First-principles data

DFT (PBEsol) run on ScHfNO2 [I212121], +2% biaxial strain in the (001) plane, other dimensions held finished: hole mass (harmonic mean over directions) = 0.971 m_e, energy relative to the unstrained cell = 14.55 meV/atom, mean in-plane stress, positive in tension = 9.638 GPa
r2SCAN meta-GGA run on Bi1 Mg2 O6 Y1 [R3] (remark: doubtful) finished: hole mass (harmonic mean over directions) = 3.702 m_e